Simulation summary

Formula	Symmetry	Functional	Result
BCFeSc	P4/nmm, tetragonal	r2SCAN	site moments (Sc) -0.04 μB; site moments (Fe) 2.10 μB; site moments (B) -0.05 μB; site moments (C) 0.04 μB
RbEuTe2O8	C2/c	r2SCAN	site moments (Eu) 5.92 μB
Hf-Ti-Mn-Co compound HfTi2MnCo8	R3m, rhombohedral	r2SCAN	site moments (Hf) -0.30 μB; site moments (Mn) 3.75 μB
Mn-Fe-Zn compound MnFe4Zn	P-3m1, trigonal	r2SCAN	site moments (Mn) 3.47 μB; site moments (Zn) -0.09 μB
Nb-Fe-Co-Al compound Nb3Fe7CoAl	P3m1, trigonal	r2SCAN	site moments (Co) 1.76 μB; site moments (Al) -0.08 μB
Y-Ru-Zn compound Y8RuZn2	C2/m, monoclinic	r2SCAN	site moments (Ru) 0.06 μB
iron vanadium oxide (FeV2O4)	C2/c, monoclinic	r2SCAN+U	site moments (Fe) 3.32 μB
chromium vanadium telluride (Cr2VTe4)	C2/m, monoclinic	r2SCAN	site moments (Cr) 3.32 μB; site moments (V) 2.45 μB
V11FeB8	P2/m	r2SCAN	site moments (Fe) 2.19 μB
rubidium cerium protactinium telluride (Rb3CePa2Te6)	C2/m, monoclinic	r2SCAN+rVV10	site moments (Ce) 1.21 μB; site moments (Pa) 1.50 μB
Rb3MnCl6	P21/c	r2SCAN+U+rVV10	site moments (Mn) 3.77 μB
Y-Fe-Al compound YFeAl2	Cmcm, orthorhombic	r2SCAN	site moments (Y) -0.09 μB; site moments (Fe) 2.36 μB; site moments (Al) -0.03 μB